Calculated properties

With r²SCAN+rVV10, we obtain for C21H18O7 (space group No. 1) an electrons per atom (filled shells, C 2p) of 2.6, a band centre from the valence band top (filled shells, C 2p) of -5.49 eV, an electrons per atom (filled shells, H 1s) of 0.6, a band centre from the valence band top (filled shells, H 1s) of -5.92 eV, an electrons per atom (filled shells, O 2p) of 4.3 and a band centre from the valence band top (filled shells, O 2p) of -4.70 eV.
With r²SCAN+rVV10, we obtain for Cs2NaLiSe2 (space group Ibam) an electrons per atom (filled shells, Cs 5p) of 5.9, a band centre from the valence band top (filled shells, Cs 5p) of -8.43 eV, an electrons per atom (filled shells, Se 4p) of 5.4 and a band centre from the valence band top (filled shells, Se 4p) of -0.76 eV.
Calculations on HoAgS2 (space group No. 96) with r²SCAN yield an electrons per atom (filled shells, Ag 4d) of 9.8, a band centre from the valence band top (filled shells, Ag 4d) of -3.56 eV, an electrons per atom (filled shells, Ho 5d) of 1.8, an electrons per atom (filled shells, S 3p) of 4.8 and a band centre from the valence band top (filled shells, S 3p) of -3.06 eV.
With r²SCAN, we obtain for Er2SiO4S (space group Cmce) an electrons per atom (filled shells, Er 5d) of 1.3, a band centre from the valence band top (filled shells, Er 5d) of -4.69 eV, an electrons per atom (filled shells, Si 3p) of 0.9, a band centre from the valence band top (filled shells, Si 3p) of -6.70 eV, an electrons per atom (filled shells, O 2p) of 5.0 and a band centre from the valence band top (filled shells, O 2p) of -5.13 eV.
Calculations on La2Rh4Ga3Sn (space group No. 115) with r²SCAN yield an electrons per atom (filled shells, Ga 4s) of 1.2, a band centre from the Fermi level (filled shells, Ga 4s) of -6.76 eV, an electrons per atom (filled shells, Ga 4p) of 2.0, a band centre from the Fermi level (filled shells, Ga 4p) of -2.82 eV, an electrons per atom (filled shells, Sn 5s) of 1.3 and a band centre from the Fermi level (filled shells, Sn 5s) of -7.95 eV.
With r²SCAN, we obtain for LaAg3Ga2 (space group C2/m) an electrons per atom (filled shells, La 5d) of 2.1, a band centre from the Fermi level (filled shells, La 5d) of -2.00 eV, an electrons per atom (filled shells, La 4f) of 0.1, a band centre from the Fermi level (filled shells, La 4f) of -1.51 eV, an electrons per atom (filled shells, Ag 4d) of 9.8 and a band centre from the Fermi level (filled shells, Ag 4d) of -5.02 eV.
Calculations on Pd8Al2Sn (space group No. 12) with r²SCAN yield an electrons per atom (filled shells, Sn 5p) of 2.5 and a band centre from the Fermi level (filled shells, Sn 5p) of -3.96 eV.
Calculations on SrGeO2S (space group No. 63) with r²SCAN yield an electrons per atom (filled shells, S 3p) of 5.0 and a band centre from the valence band top (filled shells, S 3p) of -1.17 eV.
With r²SCAN+rVV10, we obtain for BaPdZnSb2 (space group No. 129) an electrons per atom (filled shells, Sb 5s) of 1.7, a band centre from the Fermi level (filled shells, Sb 5s) of -9.76 eV, an electrons per atom (filled shells, Sb 5p) of 4.1 and a band centre from the Fermi level (filled shells, Sb 5p) of -3.25 eV.
With r²SCAN, we obtain for La5Ir2Au (space group No. 140) an electrons per atom (filled shells, Au 5d) of 9.6 and a band centre from the Fermi level (filled shells, Au 5d) of -4.68 eV.
Calculations on MgNb2Co2 (space group No. 127) with r²SCAN yield an electrons per atom (filled shells, Nb 4d) of 4.6, a band centre from the Fermi level (filled shells, Nb 4d) of -2.50 eV, an electrons per atom (filled shells, Co 3d) of 7.8 and a band centre from the Fermi level (filled shells, Co 3d) of -2.29 eV.
With r²SCAN, we obtain for Nb6PtSn (space group Pm-3) an electrons per atom (filled shells, Nb 4d) of 4.3, a band centre from the Fermi level (filled shells, Nb 4d) of -2.14 eV, an electrons per atom (filled shells, Pt 5d) of 8.7, a band centre from the Fermi level (filled shells, Pt 5d) of -4.25 eV, an electrons per atom (filled shells, Sn 5s) of 1.2 and a band centre from the Fermi level (filled shells, Sn 5s) of -8.73 eV.